Computed values

compound & system & theory & remark & valence band edge Ev at the zone centre relative to the vacuum above the top surface [eV] & proportion of the valence-band-edge state localised in layer 1 from the bottom [%] & proportion of the valence-band-edge state localised in layer 2 from the bottom [%] & vacuum-aligned CBM at K (top-side vacuum reference) [eV] & layer 1 character of the conduction-band minimum (bottom layer = 1) [%] & layer 2 character of the conduction-band minimum (bottom layer = 1) [%] \\
\hline
WSSe/WSe2 heterobilayer with AbA BcB stacking (top layer S-W-Se from the bottom up) & anion positions in capital letters, lowest plane first, strained to remove the lattice mismatch & r2SCAN+rVV10 & not checked against measurements & -4.697 & 55 & 46 & -3.648 & 0.00 & 100 \\